{"compound": "α-cristobalite SiO2(101) with 4.9 single silanols per nm²", "system": "gain peak (mostly the antisymmetric C-H stretch of CH3 bonded to Al) in the infrared difference spectrum (after less before, reacting groups only, field normal to the surface, 20 cm-1 line width) of the step Hf-O-H* + AlMe3 → Hf-O-AlMe2* + CH4 (earlier: HfCl4 binds at O-H and loses Cl as HCl, then H2O replaces the grafted group's Cl with OH, releasing HCl (three times)), 1.6 nm² cell", "method": "r2SCAN+rVV10", "remark": "not checked against measurements; the product may have lower forms", "infrared intensity gained (per cell, as that of one line of the same height) [km/mol]": 20}